Computed values

## AlB2(11-20) slab [P6/mmm, hexagonal], 7.5 Å film
DFT (PBE) results
γ_surf: 2.1 J m-2

## InGaAsBi(11-20) slab [R3m, rhombohedral], 8.8 Å film
r2SCAN meta-GGA results
conduction band minimum below the vacuum level: 3.8 eV

## HgCd2S2Se(11-20) slab [P3m1, trigonal], 8.5 Å film
r2SCAN meta-GGA results
ionization potential: 6.0 eV

## NaLi3TiSe4 [P-43m, cubic]
MACE-MPA-0 (machine-learned potential) results
formation energy: -1.2 eV/atom

## MgSnSb2(11-20) slab [R3m, rhombohedral], 4.6 Å film
DFT (PBEsol) results
conduction band minimum below the vacuum level: 4.2 eV

## PtFeCo6 [Fm-3m, cubic]
PET-OMat-S (machine-learned potential) results
bulk modulus: 181 GPa

## TaNbC2 [R-3m, rhombohedral], neutral tantalum on the niobium site, 28-atom cell, from the pure elements
r2SCAN meta-GGA results
defect formation energy: -0.1 eV

## Mg2CdZnO4 [P3m1, trigonal], neutral zinc vacancy defect, 32-atom cell
DFT (PBE) results
calculated width of the largest electronic gap close to E_F: 1.053 eV
calculated E_gap (HOMO-LUMO): 0.000 eV

## Hf2ZrC3 [P2/m, monoclinic], boron on the carbon site (site 1 of 4), 8.33% B
DFT (PBEsol) results
a: 5.690 Å
lattice constant b: 3.286 Å
cell length c: 8.045 Å
average distance from the impurity site to the 6 nearest atoms: 2.357 Å
relative change in mean atomic volume: 0.824 %

## HfSn2SiO8 [Cmm2]
HSE06@PBE results
calculated width of the largest electronic gap close to E_F: 3.837 eV
calculated E_gap (HOMO-LUMO): 3.837 eV

## MnCl2 [Ccce], neutral Mn vacancy, 24-atom cell
vdW-DF-cx results
total spin magnetic moment of the cell: 3 μB
maximum atom-resolved spin moment: 4.491 μB

## NiAl2(001) slab [Immm, orthorhombic], 8.0 Å film
r2SCAN meta-GGA results
DOS within ~0.2 eV of E_F: 0.515 states/eV per atom

## ZnTe [I-4m2, tetragonal], chlorine on the tellurium site, under +1.2% of biaxial strain in the (001) plane, 25% Cl
DFT (PBEsol) results
calculated width of the largest electronic gap close to E_F: 0.868 eV
calculated E_gap (HOMO-LUMO): 0.000 eV
measured: undoped ZnTe (F-43m): band gap = 2.3 eV (bulk)

## dhcp Co(0001) slab [P6_3/mmc, hexagonal], 9.9 Å film
DFT (PBEsol) results
DOS within ~0.2 eV of E_F: 0.948 states/eV per atom
spin polarization ratio near the Fermi energy: -66.60 %
maximum atom-resolved spin moment: 1.661 μB

## Sc3Al2N5 [C2/m, monoclinic]
MACE-MPA-0 (machine-learned potential) results
lowest zone-center optical phonon frequency (negative if imaginary): 129.2 cm^-1

## Li3YBi2 [P-3m1], (10-10) surface, 16.1 Å film
DFT (PBEsol) results
remark: doubtful: it includes the strain energy of another functional's geometry
γ_surf: 0.9 J m-2